* Fd-3m C(100) on Pna21 ZnGeN2(010): r²SCAN+rVV10 shortest distance across the interface 1.28 Å